DFT results

O/Mo(110) (2×1), θ = 0.5 ML, threefold-hollow adsorption, recoil ejection of Mo from the surface, surface-normal outward recoil, Mo with 10 Mo-Mo / 2 Mo-O bonds to the surface, 1.12 Å below the topmost atom, lateral cell 1.12 nm², 0 K by r2SCAN molecular dynamics (remark: not checked against measurements) → estimated outward kinetic energy E_k retained by the molybdenum atom after ejection by a recoil of 11.75 eV 0.62 eV, estimated outward kinetic energy E_k retained by the molybdenum atom after ejection by a recoil of 12.17 eV 1.37 eV, estimated outward kinetic energy E_k retained by the molybdenum atom after ejection by a recoil of 13.04 eV 2.45 eV